1. NiV3O8 (space group C2): r²SCAN+U antiferromagnetic ordering temperature 12 K, magnetic ordering temperature in the mean-field approximation 21 K, Curie–Weiss temperature -27 K, total magnon bandwidth W_mag 9.6 meV, fastest spin-wave speed 5.5 km/s, magnon velocity (minimum) 0.70 km/s
2. C24H40O2 (space group P-1): r²SCAN+rVV10 elastic stiffness constant C24 2.5 GPa, elastic stiffness constant C25 -2.5 GPa, elastic stiffness constant C26 1.3 GPa, elastic stiffness constant C34 -1.1 GPa, elastic stiffness constant C35 3.5 GPa, elastic stiffness constant C36 1.0 GPa
3. LaAg2Si2 (space group I4/mmm): r²SCAN (remark: metallic, and in good metals electrons carry most of the heat) electronic thermal conductivity LσT at 300 K (Wiedemann–Franz) 50 W/(m K), Pugh ratio (K/G) 1.65, compressional wave velocity 5.05 km/s, transverse elastic wave velocity vt 2.92 km/s, average sound velocity 3.25 km/s, θD 357 K, κ_min 0.83 W/(m K)
4. Cu2Au3 (space group I4/mmm, no. 139): r²SCAN shear elastic modulus 26.8 GPa, E-modulus 76.1 GPa, Poisson ratio 0.42, crystal density 15.7 g/cm^3, incompressibility K 155 GPa, universal anisotropy 2.6
5. HfTa2Ru (space group Immm, no. 71): r²SCAN imaginary part of the interband dielectric function at 0.5 eV 27, imaginary part of the interband dielectric function at 0.75 eV 17, imaginary part of the interband dielectric function at 1 eV 22, imaginary part of the interband dielectric function at 1.25 eV 26, imaginary part of the interband dielectric function at 1.5 eV 29, imaginary part of the interband dielectric function at 2 eV 33
6. Ca2Ag5Zn (space group Cmcm, no. 63): r²SCAN volume per atom 21.9 Å³/atom
7. La2MgN2Cl2 (space group I4/mmm, no. 139): HSE06 calculated Eg 1.52 eV
8. IrPS (space group P21/c): r²SCAN m*_DOS (electrons) 1.1 m_0, conduction-band effective DOS at 300 K 3.1e+19 per cm³, energy separation to the next conduction band 0.13 eV, effective mass (holes) 0.40 m_0, density-of-states mass md* for holes 0.73 m_0, effective density of states in the valence band at 300 K 1.6e+19 per cm³